* CaZnCu₄O₆ (space group Pmm2): optB88-vdW volume per atom 11.2 Å³/atom
* Bi₂SSeTe (space group R3m), isolated sheet, 1-layer-thick film: PBE+D3(BJ) average nearest-neighbor distance ⟨d_NN⟩ 2.938 angstrom, geometric thickness (center to center of the outermost atoms) 6.966 angstrom, lattice parameter a 4.144 angstrom